[transition-state theory on optB88-vdW//r²SCAN+rVV10] amorphous Si3N4 with 4.3 NH2 and 4.3 NH per nm², reaction N-H* + SiH2I2 → N-SiH2I* + HI, 1.16 nm² cell, gas at 10 Pa (remark: r2SCAN+rVV10 missed its lab check on sticking probabilities; its edge-sharing tetrahedra may be unusually reactive; one patch of a glass that a learned potential made; the adsorbed by-product has given its proton to another atom; the adsorbed molecule has a nearly broken bond; the slab has a lower form): log10 of net reaction events per site per second at 150 °C, disregarding competing reactions = 4.0, log10 of net reaction events per site per second at 250 °C, disregarding competing reactions = 3.1, log10 of net reaction events per site per second at 350 °C, disregarding competing reactions = 2.3, log10 of net reaction events per site per second at 450 °C, disregarding competing reactions = 1.7
[LAK on r²SCAN geometries] SnO2 (P42/mnm) with Se on 2.08% of the O sites (1.1×10²¹ cm⁻³), periodic array of neutral dopants, at the undoped r2SCAN lattice, site symmetry m, no spin-orbit coupling (remark: not checked against measurements; another form is close in energy, and other methods may prefer it): calculated mean energy of the lowest impurity band in the gap (above the valence band edge) = 0.23 eV, calculated bottom of the lowest impurity band in the gap (above the valence band edge) = 0.17 eV, calculated top of the lowest impurity band in the gap (above the valence band edge) = 0.31 eV, filling of the lowest impurity band in the gap = 100 %, share on Se of the lowest impurity band in the gap = 23 %, share on Se's neighbors of the lowest impurity band in the gap = 10 %
[optB88-vdW//rev-vdW-DF2] MoO2Br2* → MoOBr2* + O* on the Mo/N-terminated β-Mo2N(001) surface (remark: the same calculation in rev-vdW-DF2 missed its lab check; it probably has a faster way to split; further bonds break past the saddle): forward barrier E_a,fwd, referenced to the adsorbed reactant = 1.59 eV, E_a,app (from the gas-phase reactant) = -3.94 eV
[transition-state theory on optB88-vdW//r²SCAN+rVV10] amorphous Al2O3 with 7.2 OH per 100 Å² of surface, trimethylaluminium adsorbed on a full inhibitor layer of aniline (bound by aniline + OH* → C6H6N* + H2O; 4.5 per nm²), less one molecule per cell,, simulation cell cross-section 1.11 nm² (remark: not checked against measurements; one patch of a glass that a learned potential made; the slab has a lower form; with estimated vibrations): molecular desorption activation energy from the local Arrhenius slope at 250 °C = 0.96 eV, log10 of the rate coefficient for molecular desorption in s⁻¹ at 150 °C = 4.4, log10 of the rate coefficient for molecular desorption in s⁻¹ at 250 °C = 6.6, log10 of the rate coefficient for molecular desorption in s⁻¹ at 350 °C = 8.1
[CCSD(T)//PBE0-D3(BJ)] the gas-phase reaction AlI3 + H2O → AlI2(OH) + HI (remark: not checked against measurements): ΔH_rxn at 298 K = 7.5 kJ mol⁻¹
[rev-vdW-DF2] NO adsorbed on Ru(0001), cell cross-section 1.02 nm^2: average chemisorption or physisorption energy per adsorbate at 1.0 per nm², negative if bound = -2.86 eV, average chemisorption or physisorption energy per adsorbate at 3.9 per nm², negative if bound = -2.78 eV, average chemisorption or physisorption energy per adsorbate at 7.9 per nm², negative if bound = -2.70 eV, average chemisorption or physisorption energy per adsorbate at 9.8 per nm², negative if bound = -2.65 eV, average chemisorption or physisorption energy per adsorbate at 11.8 per nm², negative if bound = -2.63 eV, average chemisorption or physisorption energy per adsorbate at 13.8 per nm², negative if bound = -2.49 eV
[scalar-relativistic ωB97M-V] an isolated pair of neutral Cr and Pb atoms, lowest electronic state found, relative to the separate atoms (remark: not checked against measurements): interatomic potential energy U(r) at r = 0.3 Å = 10862.9 eV, interatomic potential energy U(r) at r = 0.35 Å = 7210.9 eV, interatomic potential energy U(r) at r = 0.4 Å = 4920.6 eV, interatomic potential energy U(r) at r = 0.45 Å = 3480.1 eV, interatomic potential energy U(r) at r = 0.5 Å = 2531.7 eV, interatomic potential energy U(r) at r = 0.6 Å = 1388.3 eV
[r²SCAN+rVV10 on r²SCAN geometries] an extra Mo atom in organosilicate glass (SiCOH) with one methyl group to three Si, charge 0, mean over cells (remark: not checked against measurements; the glass is a bond-switching model; a saddle is unconfirmed; a lower path may be missing): activation barrier for moving 10 Å from the ground-state site = 2.34 eV
[HSE06 on r²SCAN geometries] indium gallium oxide (amorphous, 1 In per 2 Ga), O atom (bonded to 2 In and 2 Ga at 1.96 to 2.26 Å), defect-free, melt-quenched sample 1 (remark: such values missed their lab check; a learned potential made the glass): ¹⁷O quadrupole coupling constant (C_Q) = 1.16 MHz
[r2SCAN] CoSi2 (cobalt disilicide) (space group Fm-3m, no. 225), unsupported nanowire of diameter 1.32 nm with its axis along [110], made, 41 atoms per unit cell, composition Co14Si27, T = 300 K, transport along the wire axis (remark: not checked against measurements; magnetic here, unlike the bulk, perhaps spuriously; functionals differ widely on its moments; its moments gain little, and may vanish with more k-points; another spin state competes): ballistic conductance G with a rigid -0.2 eV shift of the Fermi level = 10.7 G₀, ballistic conductance G with a rigid -0.1 eV shift of the Fermi level = 10.7 G₀, ballistic conductance G with a rigid +0.1 eV shift of the Fermi level = 10.0 G₀, ballistic conductance G with a rigid +0.2 eV shift of the Fermi level = 10.9 G₀
[r²SCAN+rVV10] monoclinic polymorph of Hf0.5Zr0.5O2 (space group P21/c), polar-phase (101) in-plane lattice, ε_∥ = -2%, this phase in its lowest-energy epitaxial orientation, single quasirandom Hf16Zr16O64 supercell (remark: the monoclinic phase is strongly distorted): mean Bader net atomic charge on hafnium = 2.73 e, mean Bader net atomic charge on zirconium = 2.69 e, mean Bader net atomic charge on oxygen = -1.36 e
[optB88-vdW//rev-vdW-DF2] the reaction C2H2* → 2 CH* on Ni/Si-terminated NiSi(010) (axes b < a < c) (remark: not checked against measurements): reaction energy for separately adsorbed reactants and products = -0.01 eV